hydroxylated monoclinic HfO2(-111) surface (2.3 terminal OH/nm², 2.3 bridging OH/nm²), Cl atom (bonded to Hf of the surface; accepting an H bond from O) of reacted SiMeCl3 (split into CH3Cl2Si (on Hf and O) and Cl (on Hf)), surface coverage 0.76 nm⁻² | r2SCAN+rVV10 (remark: other products may be lower) | bond length Cl-Hf (to the surface) 2.49 Å | hydrogen-bond length from H to its acceptor (accepted from O) 2.29 Å | height above the adsorbate-free surface's top heavy atom 0.9 Å